Simulation summary

Task: estimate the PET-OMAD-S (machine-learned potential) result for cubic intermetallic Hf$_{2}$RuCu (Fm$\bar{3}$m) (+1.6% uniaxial strain along [110]).
Answer: cell volume per atom 16.7 Å³/atom